Crystal  Space group  measured  Method  Result
ScYO3  P21/m, #11  ScYO3 (perovskite, Pnma): density = 4.931 g/cm³ (from unit-cell volume)  r2SCAN  crystal density 4.320 g/cc; average nearest-neighbor distance 2.074 Å; unit cell dimension a 5.179 Å; unit-cell parameter b 3.413 Å; cell parameter along the c axis 7.914 Å; cell angle beta (conventional cell) 92.24 deg
W4Mo3  R-3m, #166  -  r2SCAN  crystal density 15.38 g/cc; average nearest-neighbor distance 2.734 Å; unit cell dimension a 4.472 Å; cell parameter along the c axis 19.14 Å; ⟨d⟩ from the W site to its 14 NNs 2.919 Å
MgSiPAs  I212121, #24  -  r2SCAN  crystal density 2.977 g/cc; average nearest-neighbor distance 2.359 Å; unit cell dimension a 5.779 Å; unit-cell parameter b 5.854 Å; cell parameter along the c axis 10.44 Å; ⟨d⟩ from the Si site to its 4 NNs 2.306 Å
TiNbPd4  Cmmm, #65  -  r2SCAN  crystal density 10.06 g/cc; average nearest-neighbor distance 2.713 Å; average bond length from Nb to its 10 closest atoms 2.747 Å; average bond length from Ti to its 10 closest atoms 2.747 Å
CsRb3AuICl2  Pm  -  r2SCAN  crystal density 3.788 g/cc; average nearest-neighbor distance 3.400 Å; unit cell dimension a 8.528 Å; unit-cell parameter b 4.935 Å; cell parameter along the c axis 8.624 Å; cell angle beta (conventional cell) 108.7 deg
TiCu4Al  F-43m, #216  -  r2SCAN  crystal density 7.028 g/cc; average nearest-neighbor distance 2.532 Å; unit cell dimension a 6.775 Å; ⟨d⟩ from the Ti site to its 16 NNs 2.840 Å
IrAsO4  I41md, #109  -  PBEsol  crystal density 8.831 g/cc; average nearest-neighbor distance 1.920 Å; unit cell dimension a 6.397 Å; cell parameter along the c axis 6.087 Å; ⟨d⟩ from the Ir site to its 6 NNs 1.993 Å
ordered AlSe0.5S0.5  R3m, #160  -  r²SCAN+D3(BJ)  crystal density 2.953 g/cc; average nearest-neighbor distance 2.373 Å; unit cell dimension a 3.646 Å; cell parameter along the c axis 24.18 Å; ⟨d⟩ from the Al site to its 4 NNs 2.423 Å
Hf3SiC  Pm-3m  -  PBEsol  crystal density 11.39 g/cc; average nearest-neighbor distance 2.370 Å; unit cell dimension a 4.377 Å; ⟨d⟩ from the Hf site to its 2 NNs 2.189 Å
SrCu2SiAs  I4mm, #107  -  r2SCAN  crystal density 5.905 g/cc; average nearest-neighbor distance 2.569 Å; unit cell dimension a 4.187 Å; cell parameter along the c axis 10.19 Å; ⟨d⟩ from the Cu site to its 4 NNs 2.468 Å
SrO  P4/nmm, #129  SrO (rock salt, Fm-3m): density = 5.009 g/cm³ (polycrystal)  r²SCAN+rVV10  crystal density 5.334 g/cc; average nearest-neighbor distance 2.444 Å; average bond length from Sr to its 4 closest atoms 2.444 Å
CaAuAl6  P4/mmm, #123  -  r2SCAN  crystal density 4.192 g/cc; average nearest-neighbor distance 2.679 Å; unit cell dimension a 4.250 Å; cell parameter along the c axis 8.750 Å; ⟨d⟩ from the Au site to its 8 NNs 2.607 Å